First-principles data

HSEsol gives Sb substituting for Sn (site 1 of 2) in Zr2Sn2S7Se [P3m1] (16.7% Sb) (remark: doubtful) a total magnetic moment per cell of 0.500 μB and a largest single-site spin moment (m_max) of 0.071 μB.

GGA-PBEsol predicts that a Si2CGe(100) slab [P-4m2] (8.7 Å film) has a surface energy σ of 0.9 J/m2.